1. LaZr$_2$NiN$_4$ (space group No. 63): SOGGA density of states within about 0.4 eV of the Fermi level 0.390 states/eV per atom
2. Bi2OS2, sheet: r2SCAN+D3(BJ)-ATM electron affinity 3.21 eV
3. Sn$_3$Ge$_4$ (space group No. 2), $\mathrm{Tl_{Sn}}$ defect (site 3 of 3), site fraction 1/12: BEEF-vdW (remark: doubtful: it includes the strain energy of another functional's geometry) substitution energy 0.83 eV
4. Y$_3$CuO$_6$ (110) surface (space group No. 2), 8.6 Å slab: HSE06 ionization potential 6.44 eV
5. Ca$_2$RhN$_2$ (space group No. 139): SevenNet-0 (machine-learned potential) (remark: without LO-TO splitting) highest zone-center phonon 638 cm-1
6. chalcopyrite CdGeP2 (space group I-42d): PBEsol onset of strong absorption (10 per μm) 1.742 eV, reflectance at 589 nm 43.93 %, refractive index at 589 nm 4.309, extinction coefficient at 589 nm 1.598, refractive index at 193 nm 1.373, extinction coefficient at 193 nm 2.522 [experiment: refractive index = 3.15 (chalcopyrite, at 10600 nm)]
7. ordered HfS$_{0.5}$Se$_{1.5}$ (space group No. 11), 2D sheet, 1L: TASK hole mass (harmonic mean over directions) 0.241 m_e
8. WO3 (space group P-421m): r2SCAN theoretical widest gap near the Fermi level 1.539 eV, theoretical gap between filled and empty levels 1.539 eV [experiment: WO3 (phase not stated): band gap = 2.8 eV (indirect, approximate)]
9. SrPdZnGa$_2$ (100) surface (space group No. 119), 4.4 Å slab: HISS work function 3.34 eV
10. Fe$_8$NiGa$_3$ (space group No. 2), dopant pair: middle: r2SCAN density of states within about 0.4 eV of the Fermi level 0.572 states/eV per atom, spin polarisation near the Fermi level -41.25 %, net spin moment of the cell 41.81 μB, largest spin moment on one atom 2.806 μB
11. MoPd$_4$ (space group No. 87), neutral $\mathrm{V_{Pd}}$ defect, 30-atom simulation cell, Pd-rich chemical potentials: PET-OMAD-S (machine-learned potential) formation energy 2.02 eV
12. Ti$_4$CSb$_2$ (001) surface (space group No. 139), 21.0 Å slab: PBEsol work function 3.74 eV